First-principles data

Crystal, Space group, Case, Method, Remark, Result
elemental silicon-I, -, "(Pt_Si–Li_i) defect complex, charge -1, spin 1, about Cs symmetry, nucleus: Si with 4 Si at 2.35 to 2.37 Å, 3.72 Å from the atom with the most spin, mean of 2 alike", PBEsol on HSE06 geometries, "the ground state is unsure; sensitive to the k-mesh; rough, as it's sensitive to the k-mesh; the isotropic part lacks core polarization", ²⁹Si Fermi contact term -10.1 MHz; ²⁹Si anisotropic HFCC A_aniso (A∥ = A_iso + 2A_aniso) -1.01 MHz
atomic Si adsorbed on Si-terminated Mo3Si(110) precovered with 14.8 Si per nm², -, 1.35 nm² cell, RPBE//rev-vdW-DF2, the same calculation in rev-vdW-DF2 missed its lab check on clean surfaces; the layer has a lower arrangement that the search missed, "E_f (vs. SiH4(g), H2(g)) 0.45 eV; adsorption energy relative to that on the clean surface (positive = destabilized) 0.75 eV"
"Ge(110), with one H on each top Ge atom", -, "etch step (*Ge)(*GeH)2Ge• + CH3F(g) → (*Ge)(*GeH)2GeF + CH3(g) (the dangling bond taking F from CH3F), 1.36 nm² cell", HSE06-D3(BJ)//r2SCAN+rVV10 with a CCSD(T) cluster correction, not checked against measurements, ΔE_ads prior to reaction (< 0 when bound) -0.15 eV; energy of the separated products relative to the separated reactants -0.01 eV; ΔE (separated reactants → adsorbed products) -0.14 eV; desorption energy of the gas-phase product 0.13 eV
C on N's site with added H near the interface of Si3N4 on the polar faces of GaN, -, "1.4 Å into the GaN from interface 1, the Ga face, (0001), of GaN against Si3N4", r²SCAN, one site in one model; its depth differs with its charge; not checked against measurements, "H binding energy (positive if bound) relative to interstitial H 4.9 Å into GaN, Fermi level at the GaN VBM 1.08 eV; ΔE_b (positive if bound) with respect to H_i 4.9 Å deep in the GaN, E_F at midgap(GaN) 1.71 eV; E_bind(H) w.r.t. H_i 4.9 Å into GaN, positive if bound, E_F at CBM(GaN) 1.71 eV"
gaseous ScCl2(NHMe), -, name: dichloro(methylamido)scandium, G0W0@ωB97X-D3(BJ)//ωB97X-D3(BJ), not checked against measurements, "vertical ionization energy from occupied level 13 (counted from the HOMO, degenerate levels as one) 27.0 eV; vertical ionization energy from occupied level 14 (counted from the HOMO, degenerate levels as one) 39.7 eV"
bare (111)-oriented Ir, -, "band of the symmetric C-H stretch of CH2 bonded to C and Ir (mixed with the antisymmetric C-H stretch of CH3 bonded to C; one mode per cell) at the reacting site before the step ZnEt* → Zn* + Et* (earlier: ZnEt2 dissociates at its bond to Et), 1.0 nm² cell", GGA-PBEsol, such values missed their lab check in r2SCAN+rVV10, harm. freq. 2936 cm^-1
"Zn/W co-substituted rutile TiO2 (1 Zn and 1 W per 16 f.u., each replacing one Ti)", -, "lowest arrangement found, stress-free, space group Fmm2, the ideal rutile cell's axes a ≤ b", PBEsol on r2SCAN+rVV10 geometries, not checked against measurements, "avg. Ti Born effective charge (BEC, aa component) 6.21 e; bb component of the Born effective charge tensor averaged over Ti sites 6.21 e; average c-axis Born charge of titanium 7.46 e; avg. W Born effective charge (BEC, aa component) 8.73 e; bb component of the Born effective charge tensor averaged over W sites 8.73 e; average c-axis Born charge of tungsten 8.55 e"
homogeneous gas reaction ReF6 + CH3 → ReF5 + CH3F (abstraction route), -, -, r2SCAN-D4//ωB97X-D3(BJ), the same calculation in ωB97M-V missed its lab check on activation energies; strong spin-orbit coupling is left out, enthalpic barrier at 298 K from infinitely separated reactants along the triplet reaction path -16.0 kJ/mol
the reaction Ni(CH3N(CH3)CH2CHN(CH3)CH3)Cl2* → NiCl2* + CH3N(CH3)CH2CHN(CH3)CH3* on Ni/Si-terminated NiSi(010) (axes b < a < c), -, -, r2SCAN+rVV10//rev-vdW-DF2, this method puts whole depositions too far uphill, "reaction energy E_rxn, non-interacting separate adsorbates -1.09 eV"
Al3Y, P63/mmc, "randomly placed Y atoms on Al sites, 6.2 per 100 lattice sites, or 8% of the Al sites", LDA on PBEsol geometries, -, Fermi-level DOS per atom 0.48 states/(eV atom)
MgZnO2, "Pmc21, #26", "Hf_Mg, an ordered alloy, with the pure elements as reservoirs", r2SCAN with HSE06 band edges, not checked against measurements, formation energy with the Fermi level at midgap -2.77 eV; favoured charge state with the Fermi energy at the middle of the band gap 2 e
the reaction Zr(CH3)(Cp)* → Zr(Cp)* + CH3* on Al-terminated D023-ZrAl3(110), -, -, rev-vdW-DF2, -, "TS Zr···C distance (bond cleavage) 3.48 Å; rigid-slab imaginary frequency at the first-order saddle point, given as a positive number 80 cm^-1; net adsorbate charge at the transition state from Bader analysis -0.02 e; ZPE correction to the forward barrier -0.02 eV"
rutile TiO2, P42/mnm, "Ag on Ti's site, charge -2, spin 1/2, about C2h symmetry, nucleus: Ti with 6 O at 1.81 to 2.03 Å, 2.95 Å from the atom with the most spin, mean of 2 alike", DD-PBE0 on HSE06 geometries, hardly checked against measurements for such a metal, isotropic hyperfine parameter a for ⁴⁷Ti 0.68 MHz; A_dip(⁴⁷Ti) (A∥ = A_iso + 2A_dip) 0.07 MHz
gaseous IrF2(NH2), -, name: amidodifluoroiridium, binary-encounter-Bethe (BEB) theory on G0W0 levels//ωB97X-D3(BJ), not checked against measurements, total electron impact ionisation cross-section at 70 eV 11.4 Å²; total electron impact ionisation cross-section at 100 eV 11.5 Å²; total electron impact ionisation cross-section at 200 eV 9.81 Å²; total electron impact ionisation cross-section at 500 eV 6.14 Å²; total electron impact ionisation cross-section at 1000 eV 3.82 Å²
"initially bare Cu(100), after adsorbing 23.7 F per nm²", -, "removal of one surface atom as CuF2(g), 1.01 nm² cell", rev-vdW-DF2//r2SCAN+rVV10, "not checked against measurements; a rebuilt layer, which a real surface needn't reach; an upper bound", "E_rem, lowest value among the sites found, any ligands sourced from the surface 2.56 eV"
amorphous indium gallium zinc oxide with an atomic ratio of In:Ga:Zn = 2:3:1, -, "O atom (bonded to 2 Ga and 1 Zn at 1.82 to 2.09 Å), defect-free, quenched sample 5", HSE06 on r2SCAN geometries, such values missed their lab check; a learned potential made the glass, ¹⁷O NMR quadrupolar coupling parameter C_Q 5.00 MHz